DFT results

wurtzite AlN (P6$_3$mc), platinum atom occupying an aluminum lattice site, charge +2, spin 1/2, about Cs symmetry, nucleus: Al with 4 N at 1.86 to 1.90 Å, 3.23 Å from the atom with the most spin, mean of 2 alike; r2SCAN on HSE06 geometries; ²⁷Al quadrupolar coupling constant 5.51 MHz; ∫(ρ↑ − ρ↓) dV over the atom's Voronoi cell 0.011 electrons
alpha-Al$_2$O$_3$, palladium atom occupying an aluminum lattice site, charge -1, spin 1, about C3 symmetry, nucleus: Al with 6 O at 1.81 to 1.99 Å, 3.56 Å from the atom with the most spin, mean of 3 alike; DD-PBE0 on HSE06 geometries; ²⁷Al quadrupolar coupling constant -4.38 MHz; ∫(ρ↑ − ρ↓) dV over the atom's Voronoi cell 0.002 electrons